First-principles data

We ran DFT-r2SCAN on ordered Sn₀.₅Ge₁.₅Pb [I-4m2] and found that its formation energy is 0.18 eV per atom.